{"formula": "Ag(111) (clean surface)", "case": "ordered monolayer of the phosphonic acid C10H6F17O3P (R-PO(OH)2 → RPO3* + H2, R = 1H,1H,2H,2H-perfluorodecyl), 3.47 molecules per nm², 1 per cell", "xc": "r²SCAN+rVV10 on rev-vdW-DF2 geometries", "remark": "this kind of calculation missed its lab check; such changes were mostly too negative", "work-function modification Δϕ due to the coating [eV]": 2.29}